Computed values

* BaSrCa<sub>2</sub>Au (space group P4/mmm): r2SCAN permittivity at 633 nm (ε1) -5.5, permittivity at 633 nm (ε2) 8.1
* Ta<sub>8</sub>Nb (space group I4/mmm): r2SCAN permittivity at 633 nm (ε1) -4.3, permittivity at 633 nm (ε2) 6.7
* Sc<sub>2</sub>MgAl (space group P4/mmm): r2SCAN permittivity at 633 nm (ε1) -1.9, permittivity at 633 nm (ε2) 24
* Cu<sub>2</sub>Hg<sub>2</sub>SF<sub>6</sub> (space group Fd-3m): r2SCAN permittivity at 633 nm (ε1) 3.2, permittivity at 633 nm (ε2) 0.77
* TiPt<sub>2</sub>Zn<sub>3</sub> (space group C2/m): r2SCAN permittivity at 633 nm (ε1) 8.8, permittivity at 633 nm (ε2) 26
* Y<sub>4</sub>Au<sub>2</sub>Zn (space group R-3m): r2SCAN permittivity at 633 nm (ε1) -4.1, permittivity at 633 nm (ε2) 9.2
* RhBiSb (space group P2<sub>1</sub>/c): r2SCAN permittivity at 633 nm (ε1) 17, permittivity at 633 nm (ε2) 26
* ordered Ba<sub>0.8</sub>Sr<sub>0.2</sub>Zn (space group P4/mmm): r2SCAN permittivity at 633 nm (ε1) -4.9, permittivity at 633 nm (ε2) 12
* PrAuSb<sub>2</sub> (space group P4/nmm): r2SCAN+rVV10 permittivity at 633 nm (ε1) 6.9, permittivity at 633 nm (ε2) 23
* RbAu2In2 (space group C2/m): r2SCAN permittivity at 633 nm (ε1) -7.4, permittivity at 633 nm (ε2) 11
* Mg5NiCu4 (space group P4/mmm): r2SCAN permittivity at 633 nm (ε1) -15, permittivity at 633 nm (ε2) 19
* YIrPtSi<sub>2</sub> (space group P4/nmm): r2SCAN permittivity at 633 nm (ε1) 4.7, permittivity at 633 nm (ε2) 14